compound; symmetry; functional; lowest optical phonon at the zone centre (negative if imaginary) [cm⁻¹]
ZrSiC2; R3m; PET-MAD-S 1.6+D3(BJ) (machine-learned potential); 153.2